Simulation summary

* ErSnO (erbium tin oxide) (P4/nmm, tetragonal): r2SCAN density of states within about 0.2 eV of the Fermi level 1.131 states/eV per atom, spin polarisation near the Fermi level -82.36 %, largest spin moment on one atom 2.911 μB
* Sr2CuPd3P4 (P-4m2): vdW-DF-C09 density of states within about 0.2 eV of the Fermi level 0.356 states/eV per atom
* Cu8Ge (copper germanide) (I4/mmm, tetragonal), +1% biaxial strain in the (001) plane: BLYP density of states within about 0.2 eV of the Fermi level 0.284 states/eV per atom
* intermetallic Hf2TiRu (P4/mmm, tetragonal), +0.75% biaxial strain in the (001) plane: OFR2 density of states within about 0.2 eV of the Fermi level 1.280 states/eV per atom, mean Fermi velocity 2.906 10⁵ m/s, energy relative to the unstrained cell 1.261 meV/atom, mean in-plane stress, positive in tension 1.835 GPa
* NpRh2Ge2 (neptunium rhodium germanide) (I4/mmm, tetragonal): r2SCAN density of states within about 0.2 eV of the Fermi level 0.570 states/eV per atom, spin polarisation near the Fermi level 26.15 %, largest spin moment on one atom 3.898 μB
* Mg4Sc5Ni (P4/mmm): PBEsol density of states within about 0.2 eV of the Fermi level 1.022 states/eV per atom
* LaIrAs (lanthanum iridium arsenide) (I4_1md, tetragonal), -3% uniaxial strain along [100]: optB88-vdW (remark: doubtful: the average over energy may be far from the value at the Fermi level itself, and can even change the other way) density of states within about 0.2 eV of the Fermi level 0.563 states/eV per atom
* AuPTe2 (Pm, monoclinic): r2SCAN+rVV10 density of states within about 0.2 eV of the Fermi level 0.351 states/eV per atom, mean Fermi velocity 5.304 10⁵ m/s
* OS2Sc2 (P4/nmm, tetragonal): LDA density of states within about 0.2 eV of the Fermi level 0.203 states/eV per atom
* intermetallic Ba2Cu4Zn3Ga (P-4m2, tetragonal): LDA density of states within about 0.2 eV of the Fermi level 0.469 states/eV per atom
* V2MoTe6 (C2/m), -0.75% uniaxial strain along [100]: rVV10 (remark: doubtful) density of states within about 0.2 eV of the Fermi level 0.452 states/eV per atom
* VCo (Pm-3m), -1.5% uniaxial strain along [111]: v2-sregTM density of states within about 0.2 eV of the Fermi level 0.677 states/eV per atom, mean Fermi velocity 3.012 10⁵ m/s, spin polarisation near the Fermi level 65.28 %, largest spin moment on one atom 1.325 μB
* intermetallic PdCu4In3 (P3m1, trigonal): PBEsol density of states within about 0.2 eV of the Fermi level 0.382 states/eV per atom
* S5TeVW2 (P3m1, trigonal): r2SCAN+D3(BJ) density of states within about 0.2 eV of the Fermi level 0.170 states/eV per atom, spin polarisation near the Fermi level -60.54 %, largest spin moment on one atom 0.945 μB
* BaRu2SiP (I4mm), -3% uniaxial strain along [001]: LDA density of states within about 0.2 eV of the Fermi level 0.364 states/eV per atom, energy relative to the unstrained cell 3.634 meV/atom, uniaxial stress, positive in tension -2.075 GPa
* intermetallic TiNiAgAl (F-43m, cubic): HSE12 density of states within about 0.2 eV of the Fermi level 0.319 states/eV per atom, mean Fermi velocity 3.777 10⁵ m/s